Calculated properties

| formula | space group | case | functional | remark | result |
|---|---|---|---|---|---|
| elementary step Rh(1,5-cyclooctadiene)(cyclopentadienyl)* → Rh(cyclo[CH<sub>2</sub>CH<sub>2</sub>CHCHCH<sub>2</sub>CHCHCH])(cyclopentadienyl)* + H* over Rh(100) | - | cod: 1,5-cyclooctadiene | harmonic transition-state theory on r2SCAN+rVV10//rev-vdW-DF2 | the same calculation in rev-vdW-DF2 missed its lab check on barriers; an adsorbate's ring lies on the surface, and has nearly left its metal | log10 of the reverse reaction rate per site in s⁻¹ at unit coverages and 300 °C -15.6 |
| AlN(10-10), with one NH2 on each top Al and one H on each top N | - | band of the symmetric N-H stretch of NH2 bonded to Hf (2 modes per cell) at the reacting site after the step N-H* + N-Hf(NH2)3* → (N)2Hf(NH2)2* + NH3 (earlier: HfCl4 binds at N-H and loses Cl as HCl, then NH3 replaces the grafted group's Cl with NH2, releasing HCl (three times)), 0.9 nm² cell | GGA-PBEsol | the product may have lower forms | mean harmonic wavenumber weighted by IR intensity 3385 cm⁻¹ |
| Si<sub>2</sub>N<sub>2</sub>O | Cmc2<sub>1</sub> | silicon-site boron adjacent to nitrogen-site carbon, charge -1, spin 1/2, about C1 symmetry, nucleus: Si with 1 O at 1.64 Å, 2 N at 1.73 to 1.74 Å and 1 C at 1.81 Å, 1.81 Å from the atom with the most spin | HSE | - | N↑ − N↓ in the atom's Voronoi cell 0.025 electrons; s contribution to the site's PAW-sphere spin magnetisation -0.004 electrons; p-orbital spin population in the atom's PAW sphere -0.003 electrons; atomic d spin population ρ<sub>d</sub> (PAW sphere) 0.010 electrons |
| interfacial Zr at coincident Cu(111)/3C-SiC(-1-1-1) (C-terminated) | - | one solute atom per 0.72 nm², matched at 13:9 surface cells, rotated by 13.9°, SiC strained by -1.4% and -1.4% | GGA-PBEsol | the same calculation in r2SCAN missed its lab check; an idealized interface, with no sites tried inside the SiC | solute-induced change in the work of separation per solute atom in the Rice-Wang model, solute on the Cu side after fracture (negative = embrittling) 1.71 eV |
| amorphous InGaZnO<sub>4</sub> with a low mass density of 5.53 g cm⁻³ | - | In atom (bonded to 5 O; 3.81 Å from the defect) at an O vacancy with one H 4.3 Å away (charge +1; as H on metal; the missing O was bonded to 3 Ga and 1 Zn; the metals nearest to the vacant site are Ga at 2.1 Å, Zn at 2.2 Å, Ga at 2.4 Å, Ga at 2.5 Å and Ga at 3.1 Å) | r²SCAN | not checked against measurements; a learned potential made the glass; the structure isn't a minimum in HSE06; without the cell's charged background, about 0.2 eV higher per unit of positive charge; with the core hole its sign may differ | In 1s BE shift (initial state only) vs. mean In BE of the defect-free film -0.04 eV; initial-state indium 1s core-electron binding energy minus that of the same atom without the defect 0.02 eV |
| P_Si at the coincidence-site interface between C54 TiSi<sub>2</sub>(001) and bcc-Ta(110) | - | substituting for Si 0.8 Å from the interface plane, one solute atom per 1.18 nm², matched at 6:15 surface cells, rotated by 10.7°, Ta strained by 1.6% and 0.2%, with a the shortest axis and c the longest | r²SCAN | not checked against measurements; an idealized interface, with no sites tried inside the Ta | segregation energy E<sub>seg</sub> (zero: solute substituting in bulk TiSi<sub>2</sub>, negative: bound) -0.26 eV |
| bare InP(111)A(2×2) slab | - | reaction H2S(g) → SH* + H* (dissociative adsorption; SH goes to the In atom and H to the P atom) at two bonded surface atoms (bare In and bare P), 1.80 nm² cell | transition-state theory on ωB97M-V//r2SCAN+rVV10 | r2SCAN+rVV10 missed its lab check on barriers | log10 of the number of barrier crossings per second per free site from the gas at 1 Torr, 400 °C 0.2; log10 of the number of barrier crossings per second per free site from the gas at 1 Torr, 550 °C 0.7; log10 of the number of barrier crossings per second per free site from the gas at 1 Torr, 700 °C 1.1; log10 of the rate constant in s⁻¹ from the adsorbed state at 400 °C 6.9; log10 of the rate constant in s⁻¹ from the adsorbed state at 550 °C 7.8; log10 of the rate constant in s⁻¹ from the adsorbed state at 700 °C 8.4 |
| cadmium telluride CdTe | F-43m | Na substituting for Cd at an undissociated screw dislocation, Burgers vector 1/2⟨110⟩, line along ⟨110⟩, core structure: shuffle set, in the middle of a six-membered ring, one defect per 18.5 Å of line | r²SCAN | - | Na nearest-neighbour distance at the dislocation core (q = -1) 3.05 Å; net atomic charge of Na at the dislocation core from Löwdin population analysis, charge state -1 0.61 e; lowest-energy site to core center distance (q = -1) 1.5 Å; ΔV/V (Voronoi) of its most favorable site in the clean core (q = -1) -0.9 % |
| gas-phase protolysis SiH(N(CH3)2)3 + N2H4 → Si(N(CH3)2)3(NHNH2) + H2 | - | - | r2SCAN-D4//ωB97X-D3(BJ) | the same calculation in ωB97M-V missed its lab check on activation energies | ΔH‡ (298 K, singlet path, vs. separated reactants) 127.6 kJ mol⁻¹ |
| molybdenum silicide Mo<sub>3</sub>Si | Pm-3n | vacancy-mediated gold diffusion, on Mo's site, paired with a vacancy of Mo | RPBE on r2SCAN geometries | not checked against measurements; an upper bound; activation energies built on it missed their lab check | E<sub>m</sub> along [010] 3.09 eV; upper limit on the migration energy for diffusion in all three dimensions 3.42 eV; energy of the highest solute–vacancy exchange transition state above the lowest-energy solute–vacancy pair 1.63 eV |
| amorphous In-Ga-Zn oxide (In:Ga:Zn = 3:2:1) | - | 13 non-hydroxyl O atoms (those within 4 Å of the defect) at interstitial H (charge +1; as a hydroxyl; nearest metals Ga at 2.5 Å, In at 2.7 Å, Zn at 2.8 Å, Ga at 3.1 Å and In at 3.1 Å) | r²SCAN | not checked against measurements; a learned potential made the glass; includes a lasting rearrangement of the glass; without the cell's charged background, about 0.2 eV higher per unit of positive charge | mean initial-state chemical shift in O 1s binding energy with respect to the same sites in the defect-free host 0.19 eV |
| Ru-Al compound Ru<sub>2</sub>Al<sub>3</sub> | I4/mmm | unsupported (110) film with a thickness of 1.31 nm, made, 6 atomic layers | RPBE on rescaled r2SCAN geometries | not checked against measurements | energy per atom relative to the bulk crystal at 0 K 0.248 eV per atom; effective surface energy γ<sub>eff</sub> at 0 K (excess energy per nominal area) 1.87 J m⁻² |